Simulation summary

crystal & space group & theory & remark & result & experiment \\
\hline
PtIn2Te5 & Pmma & r2SCAN+rVV10 & - & ρ_calc 6.76 g/cm^3; decomposition energy (negative if stable) 162 meV/atom; atomisation energy per atom 3.25 eV atom⁻¹; electronic density of states at the Fermi level N(EF) 0.26 per eV per atom & - \\
La2FeTe4 & Pbam & r2SCAN+rVV10 & - & ρ_calc 6.21 g/cm^3; decomposition energy (negative if stable) 190 meV/atom; atomisation energy per atom 4.56 eV atom⁻¹ & - \\
ZnSnS & P21 & r2SCAN+rVV10 & - & magnetization M 0.0 μB per atom & - \\
SiO2(211) slab & I-43m & r2SCAN & may be polar & specific surface energy 1.3 J m⁻² & SiO2 (phase not stated): mean surface energy = 0.287 J/m² \\
ScMoSbO6 & Pna21 & r2SCAN+rVV10 & - & cell volume per atom 13 A^3/atom & - \\
NbS3-HP(201) slab & - & r2SCAN+rVV10 & - & electron work function 5.0 eV & - \\
Tb2MgS4 & Fd-3m & r2SCAN & - & cell volume per atom 25 A^3/atom & - \\
Ca2MgO3 & Cmc21 & r2SCAN & - & cell volume per atom 13 A^3/atom & - \\
NaNbN2 & R-3m & r2SCAN & - & formation energy from the elements -1.0 eV atom⁻¹ & - \\
GaTiTaO6 & P42nm & r2SCANh & - & computed Eg^dir 3.26 eV; computed band gap with SOC 3.26 eV; ρ_calc 6.87 g/cm^3; decomposition energy (negative if stable) 24 meV/atom & - \\
Gd2NbO5 & P21/c & r2SCAN & - & computed band gap Eg 0.5 eV & - \\
Fe5AlB2 & I4/mcm & r2SCAN with spin-orbit coupling, self-consistent & - & magnetic anisotropy constant K (r²SCAN, self-consistent) -0.84 MJ/m³; self-consistent r2SCAN magnetic anisotropy energy per magnetic atom -0.086 meV & - \\